DFT results

| Compound | Symmetry | System | Theory | Remark | Result |
|---|---|---|---|---|---|
| Ge1 Sc2 Se2 Te2 | Imm2 | (010) surface, 11.4 Å thick layer | PBEsol | - | γ<sub>surf</sub> 0.29 J m-2 |
| HfTiO4 | P4/nbm | - | PBEsol | - | average volume per atom 10.2 Å^3/atom |
| Co1 Mo1 Si1 | F-43m | (110) surface, 7.8 Å thick layer | PBE | - | electronic DOS in a window of about ±0.2 eV centered on the Fermi energy 0.355 states/eV per atom |
| Ge3Si5 | Pm | As substituting for Ge (site 3 of 3), 8.33% As | BLYP | - | computed width of the largest electronic gap close to E<sub>F</sub> 0.413 eV; computed HOMO-LUMO energy gap ΔE<sub>HL</sub> 0.000 eV |
| MoGeSi | I4mm | Ga substituting for Si, 1 in 9 | AM05 | doubtful | electronic DOS in a window of about ±0.4 eV centered on the Fermi energy 0.206 states/eV per atom |
| 1T-HfS<sub>2</sub> | - | isolated sheet, 3 monolayers | PBE+D3(BJ) | - | computed direct band gap 1.916 eV |
| Hf3Zr2S5Te5 | P3m1 | - | optB88-vdW | doubtful | electronic DOS in a window of about ±0.4 eV centered on the Fermi energy 0.212 states/eV per atom |
| zinc-blende Si<sub>0.5</sub>Ge<sub>0.5</sub> | F-43m | neutral silicon vacancy, periodic cell with 54 atoms | LDA | doubtful | cell spin magnetic moment 0.245 Bohr magnetons; highest spin moment of any atom 0.035 Bohr magnetons |
| Ti5Pd3Si8 | Pm | - | PBEsol | - | enthalpy of formation -0.64 eV per atom |
| PbSiGe2 | P3m1 | (11-20) surface, 8.3 Å film | r2SCAN | - | electron affinity χ 4.45 eV |
| Cu1 Se2 | Pnnm | (100) surface, 5.0 Å thick layer | PBE+D3(BJ) | - | electronic DOS in a window of about ±0.2 eV centered on the Fermi energy 0.585 states/eV per atom |
| CoNi3Si8 | Pm-3m | Au substituting for Ni, 1 in 6 | PET-OMat-S (machine-learned potential) | - | energy of substitution 2.24 eV |